Computed values

Formula & Case & Method & Mean length of the bonds involved in the stretch [Å] & Cartesian spring constant between the bonded atoms along the internuclear axis [eV/Å²] & Proportion of the band due to the named motion [%] \\
\hline
α-cristobalite SiO2(101) with 4.9 single silanols per nm² & band of the Si-O stretch of OH bonded to Si (mixed with the bend of OH bonded to Si; motion of the slab's own bonds; 6 modes per cell) at the reacting site before the step O-H* + SiMe3(NC4H8) → O-SiMe2(NC4H8)* + CH4, 1.6 nm² cell & r2SCAN+rVV10 & 1.630 & 26.3 & 55 \\